DFT results

Sn(OMe)4 adsorbed on bare Cu(111), molecular adsorption, coverage 1.14 nm⁻²; r2SCAN+rVV10 (remark: partly dissociated, with a bond stretched by over 18%); length of the shortest adsorbate-to-surface Sn-Cu bond: 2.45 Å; length of the shortest adsorbate-to-surface O-Cu bond: 2.02 Å; maximum change in Sn–O bond length upon adsorption: 0.380 Å